Q: What does r2SCAN+rVV10 give for ordered Sn0.2Ge0.8(2 1 1) surface [I4_1/a, tetragonal]?
A: The surface energy is 1.15 J/m2.

Q: What does r²SCAN give for Bi2Ca3Pd15 [P4/mmm, tetragonal]?
A: The shear modulus is 39 GPa and the Young's modulus is 106 GPa.